Calculated properties

According to M06-SX, CdHg3Zn6S10 [Pm] has a calculated VBM–CBM gap of 1.93 eV. According to HSE06, substitutional Ga on the W site (10-fold site) in NbWS3Te [Pmm2, No. 25] (on 1 of 4 sublattice sites) has a D(E) averaged from about 0.4 eV below to about 0.4 eV above E_F of 0.216 states/eV per atom.